Computed values

When Cu substituting for Sc at the coincidence interface of Al3Sc(111) with Si-terminated 3C-SiC(111) (most stable site, one solute atom per 1.16 nm², matched at 4:13 surface cells, rotated by 13.9°, SiC strained by 4.1% and 4.1%) is calculated with r2SCAN meta-GGA (remark: an idealized interface, with no sites tried inside the SiC), the shortest Cu-Si distance from the solute is 2.42 Å, the shortest Cu-Al distance from the solute is 2.71 Å, the Bader charge of the Cu solute is -0.60 e, the Hirshfeld magnetic moment of the Cu solute is 0.00 μB and the Voronoi volume of the Cu solute is 15.9 Å³.